First-principles data

Ag1 In1 Sr3 (Cmcm) by r²SCAN => calculated band gap 0.00 eV
Cs3CeNd2S6 (C2/m) by HSE06 (remark: 4f levels left out) => calculated band gap 2.76 eV
NiCr(PO4)2 (P1) by HSE06 => calculated band gap 0.94 eV
NdCuMgSe3 (P21/m) by r²SCAN (remark: 4f levels left out) => calculated band gap 0.87 eV
Ba2 Sb2 Sc1 (Ibam) by HSE06 => calculated band gap 0.00 eV
B1 Ga2 Ru2 Sr1 (P4/mmm) by r²SCAN => calculated band gap 0.00 eV
Cs3 Fe2 S4 (Pnma) by HSE06 => calculated band gap 2.71 eV
RbK2GaAs2 (Ibam) by HSE06 => calculated band gap 1.08 eV
B2 La1 Ni5 (Immm) by r²SCAN => calculated band gap 0.00 eV
Ba3 In1 Mg2 (Cmmm) by r²SCAN => calculated band gap 0.00 eV
KRuAsO6 (P312) by r²SCAN => calculated band gap 0.33 eV
Ho2 K3 Sc1 Te6 (C2/m) by HSE06 (remark: 4f levels left out) => calculated band gap 1.79 eV
Al2 Ir1 La1 (Cmcm) by r²SCAN => calculated band gap 0.00 eV
Cl6 Sn1 Tl2 Zn1 (P1) by HSE06 => calculated band gap 3.80 eV
Bi2 Pt7 Rh1 Sb2 (I4/mmm) by r²SCAN => calculated band gap 0.00 eV
Hg1 S1 (I-43m) by HSE06 => calculated band gap 1.08 eV; vs experiment: Hg1 S1 (trigonal): band gap = 2.0 eV (approximate value)
Ba3 In2 Sn3 (Cmcm) by HSE06 => calculated band gap 0.00 eV
CaBr2·H2O (Pnma) by HSE06 => calculated band gap 5.58 eV
C6H8Br2HgN2 (P-1) by HSE06 => calculated band gap 3.82 eV
Ba5Co5O14 (C2) by HSE06 => calculated band gap 2.47 eV
Cu1 La1 Ni1 Y1 (F-43m) by r²SCAN => calculated band gap 0.00 eV
Ba1 Np4 O12 (C2/m) by HSE06 => calculated band gap 2.01 eV
α-RuP4 (P21/c) by HSE06 => calculated band gap 1.49 eV; vs experiment: band gap = 0.38 eV (r, CdP4 type, powder, 300 to 500 K, thermal gap, twice the resistivity activation energy, resistivity vs temperature)
Pb2Gd2O7 pyrochlore by HSE06 => calculated band gap 2.26 eV